Simulation summary

RuWN in P4/nmm, C substituting for N, with 25% carbon
functional: DFT (PBE)
near-Fermi-level density of states (DOS, window half-width ≈ 0.4 eV): 0.657 states/eV per atom